crystal	symmetry	case	theory	remark	result
tetragonal Cs₂LiInBr₆	P4/mmm, No. 123	P4/mmm ordered phase, 67% dissimilar pairs	HSE06@PBE	-	calculated band gap 2.28 eV
tetragonal Mn₂SeTe	P4/mmm, No. 123	-	GGA-PBE	not the ground state	density 6.007 g/cm³; mean distance to the nearest neighbour 2.789 Å; lattice constant a 3.960 Å; lattice constant c 5.578 Å; mean distance from the Mn site to its 5 nearest neighbours 2.796 Å
orthorhombic AuSn₈Sb	C222, No. 21	-	r2SCAN+rVV10	-	density of states within about 0.2 eV of the Fermi level 0.469 states/eV per atom
tetragonal Cs₂CuBiBr₆	P4/mmm, No. 123	-	PET-MAD-S 1.6 (machine-learned potential)	-	shear modulus (Hill average) 11.48 GPa; Young's modulus (Hill average) 30.04 GPa; elastic constant C11 51.15 GPa; elastic constant C12 13.15 GPa; elastic constant C13 16.83 GPa; elastic constant C33 39.79 GPa